formula & symmetry & case & theory & remark & result & experimental value \\
\hline
SrBPO$_{5}$ & P3$_{2}$21 & fixed BaBPO$_{5}$ cell & mBEEF & - & calculated minimum direct band gap 6.070 eV & - \\
BaLi4Sb2 & R-3m & +2.25% shear strain between [0001] and [11-20] & r²SCAN+D3(BJ) & - & calculated minimum direct band gap 1.472 eV & - \\
Ba2HfSe4 & P21/m & - & OFR2 & - & calculated minimum direct band gap 2.291 eV & - \\
rhombohedral Bi$_{2}$Te$_{3}$ & R$\bar{3}$m & [0001] axis strained uniaxially by +0.8% & HLE17 & - & calculated minimum direct band gap 0.859 eV & unstrained Bi2Te3 (R-3m): smallest direct gap = 0.18 eV \\
elpasolite ScNaCs$_{2}$Cl$_{6}$ & - & +2% biaxial strain parallel to (001), zero out-of-plane strain & DFT (PBEsol) & - & calculated minimum direct band gap 3.955 eV & - \\
Mg2AgAlTe4 & I-42m & - & vdW-DF3-opt2 & - & calculated minimum direct band gap 1.646 eV & - \\
Pb$_{2}$RbCsBr$_{6}$ & P4/mmm & [110], [001] shear strain component = +2.4% & DFT-LDA & - & calculated minimum direct band gap 1.472 eV & - \\
C16H11ClO & P1 & +1% biaxial strain in the (001) plane & CAM-B3LYP & - & calculated minimum direct band gap 5.799 eV & - \\
WMg$_{4}$Te$_{3}$O$_{16}$ & C2 & - & RS-DDH & - & calculated minimum direct band gap 5.117 eV & - \\
bronze-phase TiO$_{2}$ & - & [001], [010] shear strain component = +6.75% & DFT (PBEsol) & - & calculated minimum direct band gap 2.950 eV & unstrained TiO2 (anatase, I41/amd): smallest direct gap = 3.5 eV \\
CdLiSeH & R$\bar{3}$m & fixed LiZnSeH cell & HSE06 hybrid DFT & - & calculated minimum direct band gap 3.324 eV; hole effective mass (harmonic mean over directions) 0.577 mₑ & - \\
SbGaCl6 & R-3 & - & MVS & - & calculated minimum direct band gap 2.876 eV & - \\
In$_{2}$Ge$_{2}$S$_{7}$ & Fd$\bar{3}$m & - & r²SCANh & doubtful: the run may have ended in a false, metastable or unconverged electronic or spin state & calculated minimum direct band gap 0.207 eV & - \\
Sr4Zr3O10 & I4/mmm & +2% uniaxial strain along [100] & HSE06 hybrid DFT & - & calculated minimum direct band gap 5.059 eV; strain-induced change in total energy 4.505 meV atom⁻¹; longitudinal stress in uniaxial tension (+) or compression (−) 4.969 GPa & - \\
C$_{31}$H$_{19}$N$_{3}$ & Cc & -1.5% biaxial strain parallel to (001), zero out-of-plane strain & SCC-DFTB+LJ (tight binding) & - & calculated minimum direct band gap 2.758 eV & - \\
HfSeTe & Immm & 4.5 GPa & optB86b-vdW & doubtful: the gap is so narrow that the bands may be crossed or inverted & calculated minimum direct band gap 0.228 eV & - \\
Ag3GeF7 & R3m & on the lattice of Ag3TiF7 & r2SCAN meta-GGA & - & calculated minimum direct band gap 1.286 eV & - \\
SnZnAg$_{2}$S$_{3}$Te & Cm & [100], [010] shear strain component = +4.5% & MN15 & - & calculated minimum direct band gap 2.307 eV & - \\
BeZrIrAl & F-43m & - & HSE06 hybrid DFT & - & calculated minimum direct band gap 1.664 eV; hole effective mass (harmonic mean over directions) 0.444 mₑ & - \\
WMoPb$_{2}$O$_{8}$ & I$\bar{4}$ & - & B1WC & - & calculated minimum direct band gap 4.309 eV & - \\
MnAlB & C2/m & +3.6% biaxial strain in the (001) plane & HSE06 hybrid DFT & - & calculated minimum direct band gap 0.826 eV; strain-induced change in total energy 29.81 meV atom⁻¹; average in-plane normal stress (+ tensile, − compressive) 12.37 GPa & - \\
rutile SnO2 & P42/mnm & on the lattice of ZrO2 & DFT-LDA & - & calculated minimum direct band gap 0.428 eV & unstrained SnO2 (P42/mnm): band gap = 3.5 eV (approximate) \\
C$_{14}$H$_{8}$N$_{2}$Se$_{3}$ & Pca2$_{1}$ & 2 GPa & HSE06+D3 & - & calculated minimum direct band gap 1.916 eV; hole effective mass (harmonic mean over directions) 3.571 mₑ & - \\
H$_{5}$NCl$_{2}$ & Imm2 & - & DFT-LDA & - & calculated minimum direct band gap 5.232 eV & - \\